Calculated properties

HSE06 predicts that AgIn2AsSe2 [I-4m2] has a computed band gap of 0.54 eV.
r2SCAN gives TiHf$_{2}$RbN$_{4}$ [R3m, #160] a V/N of 13.0 Å³/atom.
r²SCANh predicts that SnCd$_{15}$Ge$_{16}$N$_{32}$ [P1, #1] has a computed electronic band gap E$_{g}$ with SOC included of 0.86 eV and a calculated density of 6.77 g/cm^3.
HSE06 predicts that SnTi$_{3}$O$_{8}$ [Immm, #71] has a formation energy per atom of -2.78 eV/atom.
r2SCAN gives a (101)-oriented surface of WScC$_{2}$ [Pnma, #62] an E$_{surf}$ of 2.16 J m⁻².
r2SCAN predicts that a (10-11)-oriented surface of NiCo$_{2}$Nb$_{2}$TiSi$_{3}$ [P3m1, #156] (ISPIN = 1) (remark: may be polar) has an E$_{surf}$ of 2.47 J m⁻².
HSE06+D3 gives ZnCd$_{4}$Te$_{5}$ [R3m, #160] a V/N of 32.3 Å³/atom.
r²SCAN+rVV10 gives Sn$_{10}$HgAs$_{30}$ [R-3m, #166] a shear elastic modulus of 21 GPa and a Young's modulus E of 54 GPa.
r2SCAN predicts that Cu$_{2}$Ti$_{2}$GeSi [P4/nmm, #129] has a shear elastic modulus of 88 GPa and a Young's modulus E of 222 GPa.
r2SCAN predicts that BiSr$_{5}$P$_{2}$F [I4/mcm, #140] has a net magnetic moment μ of 0.00 μ_B/atom.
r2SCAN gives WNiB2 [Cmcm] (remark: the magnetic order is undecided) a highest magnetic moment on any atom of 0.19 μ_B, a magnetisation μ$_{0M}$ of 0.00 T, a magnitude of the spin polarisation of the Fermi-level density of states of 0.00 % and a lowest energy among non-FM spin configurations, referenced to FM of -1 meV per magnetic atom.
r2SCAN gives Sc$_{7}$As$_{3}$Se [P3m1, #156] a calculated density of 4.12 g/cm^3, a ΔE vs. competing phases of 126 meV per atom, a cohesive energy (E$_{coh}$) of 4.70 eV/atom and a density of states at the Fermi level of 0.56 per eV per atom.
G0W0@r²SCAN predicts that In$_{2}$Ca$_{5}$Sb$_{6}$ [Pbam, #55] (start: r²SCAN) has a G0W0-corrected r2SCAN minimum direct band gap of 0.78 eV and a difference between the direct and fundamental band gaps (G0W0 from r2SCAN) of 0.00 eV. Experiment gives In2Ca5Sb6 (Pbam) a band gap of 0.64 eV (orthorhombic).
r2SCAN gives Sn$_{2}$PtCa [Immm, #71] a V/N of 24.2 Å³/atom.
r²SCAN+U gives TiVO4 [C2/m] an oxygen evolution overpotential η of 0.73 V, a ΔG(OH* → O*) of 1.27 eV, a ΔG_OH* of 0.61 eV and an unsigned offset of the step free energy ΔG(OH → O) from 1.6 eV of 0.33 eV.
HSE06 predicts that CaSb$_{2}$Te$_{4}$ [R-3m, #166] has a computed band gap of 0.87 eV.